Simulation summary

* BC2Tl2 (I4/mmm): PET-MAD-S 1.6 (machine-learned potential) (remark: without LO-TO splitting) highest Γ-point phonon frequency 1493 cm^-1
* ordered Sn0.5Ge0.5O2 (Cmmm), +2% biaxial strain in the (001) plane, other dimensions held: PET-OMat-S (machine-learned potential) (remark: without LO-TO splitting) highest Γ-point phonon frequency 689 cm^-1
* W2Mo2S7Se (P3m1): MACE-MPA-0+D3(BJ) (machine-learned potential) (remark: without LO-TO splitting) highest Γ-point phonon frequency 483 cm^-1
* ordered Cs0.5Li0.5Te (P63/mmc), at 1.5 GPa: DFT (r2SCAN) (remark: without LO-TO splitting) highest Γ-point phonon frequency 210 cm^-1